{"compound": "dehydrated amorphous SiO2 with strained, exposed Si sites and 1.4 free OH/nm²", "system": "O atom (in C6H15O3Si; bonded to C and Si; accepting an H bond from O) of reacted Si(OEt)4 (split into C6H15O3Si (on O) and C2H5O (on Si)), surface coverage 0.69 nm⁻²", "method": "r²SCAN on r²SCAN+rVV10 geometries", "remark": "one small patch, and a learned potential made the glass; the surface is metastable, as it has a lower form; other products may be lower", "ground-state QTAIM charge of O [e]": -1.40, "Bader charge of O with the core hole (hole charge included) [e]": -0.80, "increase in the adsorbate's Bader electron population with the core hole (an overestimate of the charge transfer)": 0.11}